DFT results

When the band of the Si-O stretch of OH bonded to Hf and Si (one mode per cell) at the reacting site after the step O-Hf(OMe)3* + H2S → O-Hf(OMe)2(SH)* + MeOH (earlier: Hf(OMe)4 monomer binds at O-H and loses OMe as MeOH) on α-cristobalite SiO2(101) with a single-silanol density of 4.9 nm⁻² (cell covering 1.6 square nanometres) is calculated with r2SCAN+rVV10 (remark: such values missed their lab check in r2SCAN+rVV10; the product may have lower forms; less sure, as it couples to atoms that were held), the harmonic vibrational wavenumber ν̃ is 835 cm^-1.